First-principles data

crystal & space group & case & method & density of states within about 0.4 eV of the Fermi level [states/eV per atom] \\
\hline
Ca2Pd3Ag & P63/mmc & neutral Pd vacancy, 36-atom cell & DFT-r2SCAN & 0.384 \\